Computed values

Within LAK, AlGaSSe2 (space group Cc, no. 9) is found to have a mixing enthalpy with respect to Imm2 Ga2SSe2 and Imm2 Al2SSe2 of 1.868 meV per atom.